1. In$_{4}$Ga$_{3}$As$_{3}$Sb$_{4}$ (P1), zinc dopant on an indium site (ZnIn) (site 1 of 4), 1 in 8: BEEF-vdW (remark: doubtful: it includes the strain energy of another functional's geometry) substitution energy 0.20 eV
2. Mg15Sb (P-6m2), neutral Mg vacancy (site 5 of 5), 48-atom cell, Sb-rich: PBEsol formation energy 0.74 eV
3. ZrPdSb (Pnma), (001) facet, 15.8 Å film: HSE06 theoretical band gap 0.00 eV
4. WMo$_{3}$S$_{2}$Te$_{6}$ (Cm), neutral vacant tellurium site (VTe) (site 1 of 6), 24-atom cell: r²SCAN+rVV10 (remark: doubtful) net spin moment of the cell 0.222 μB, largest spin moment on one atom 0.156 μB